Simulation summary

[r2SCAN with HSE06 band edges] BN in F-43m, Fe on B's site (remark: such peaks were too low in GaN; this method missed its lab check on levels): emission peak if radiative (hole capture at charge -1) = 3.18 eV
[r2SCAN with HSE06 band edges] alpha-AlF3 in R-3c, Sb on Al's site (remark: such peaks were too low in GaN): emission peak if radiative (electron capture at charge +1) = 4.44 eV
[r2SCAN+rVV10 with HSE06 band edges] molybdenite (moly disulfide) in No. 194, Sn_{Mo} defect (remark: such peaks were too low in GaN): emission peak if radiative (hole capture at charge -2) = 0.92 eV
[r2SCAN with HSE06 band edges] t-zirconium(IV) oxide, C_{i} defect (remark: a lower state may be missing; such peaks were too low in GaN): emission peak if radiative (hole capture at charge 0) = 2.21 eV